Sr4As2O, (100)-cut slab, ca. 7 Å thick, in the ordered crystal's own setting, outermost Sr sites occupied by Ca
functional: PBE
mean NN distance: 2.743 angstrom
thickness excluding van der Waals radii: 4.865 angstrom
nearest-neighbour separation between a substitutional atom and the host film: 2.433 angstrom

Li-Ag compound LiAg3 (space group I4/mmm, no. 139), (100) surface, 7.9 Å thin film
functional: LDA
mean NN distance: 2.715 angstrom
geometric slab thickness excluding atomic radii: 5.993 angstrom
minimum nearest-neighbour distance: 2.675 angstrom